Simulation summary

Task: estimate the harmonic transition-state theory on RPBE//rev-vdW-DF2 result for the reaction Al(N(CH3)2)2Cl* → Al(N(CH3)2)2* + Cl* on Al/Ir-terminated IrAl(110).
Answer: log10(k<sub>f</sub>/s⁻¹) at 200 °C 5.8, log10(k<sub>f</sub>/s⁻¹) at 300 °C 7.2, log10(k<sub>f</sub>/s⁻¹) at 400 °C 8.1, log10 k<sub>b</sub> (s⁻¹ per site, unit coverages) at 300 °C 8.7 and base-10 logarithm of the reactive sticking coefficient at 300 °C -1.8

Q: What does r²SCAN + spin-orbit coupling give for FeB-type YPt (Pnma) (r2SCAN structure, axes b < c < a)?
A: The ⟨v<sub>F</sub>⟩ is 4.30 ×10⁵ m/s.

Q: What does ωB97M-V//ωB97X-D3(BJ) give for gaseous WOCl4(AsH3) (name: (arsine)tetrachlorooxotungsten)?
A: The anion energy change on optimisation from the neutral molecule's geometry is -0.27 eV.

Task: estimate the HSE06 ΔSCF on r²SCAN+rVV10 geometries result for a C atom (bonded to 3 H and Si; one of 3 alike) of intact adsorbed SiMe3(NMe2) on Si(100)-(2×1) with two F atoms per dimer, one at each end (adsorption density 0.85 nm⁻²) (remark: its lab check passed, but had no case like this).
Answer: C 1s binding energy (referenced to the vacuum level of the adsorbate-free surface, calibrated to one measured line) 290.41 eV